The etch step (*N)3Si(NH2) + HF(g) + HF(g) → (*N)3SiF + HF(g) + NH3(g) (HF replacing NH2, with a second HF as the proton's relay) on amorphous Si₃N₄ functionalized with NH₂ (4.3/nm²) and NH (4.3/nm²) (scission of the 1.72 Å bond at the Si with starting Si-N bonds of 1.72, 1.75, 1.77 and 1.77 Å, in-plane cell area 1.16 nm²) was studied in r²SCAN+rVV10 (remark: one patch of a glass that a learned potential made; one site of one small amorphous model; the saddle covers only a later part of the step; the surface is metastable, as it has a lower form), where its ZPE correction to the transition-state energy relative to the separated reactants equals 0.20 eV.

Within r²SCAN+rVV10, the reaction S-S + H2 → S-H + H-S of one molecule with one S-S bond in amorphous GeS2 (at one 2.05 Å bond picked for a low transition state and as typical, with the attacked S bonded to 1 S and 1 Ge, and the leaving S to 1 S and 1 Ge at an angle of 100° to the bond) (remark: a learned potential made the glass; other bonds change too; includes a lasting rearrangement of the glass) is found to have a ZPE correction to the TS energy (relative to the gas-phase molecule and the empty glass) of 0.08 eV.